DFT results

Compound  Symmetry  Case  Method  50% thermal conductivity accumulation frequency at 100 nm grain size [1/cm]  90% thermal conductivity accumulation frequency at 100 nm grain size [1/cm]
orthorhombic SrLaAl<sub>3</sub>O<sub>7</sub>  Cmm2  at 300 kelvin  r²SCAN  71  404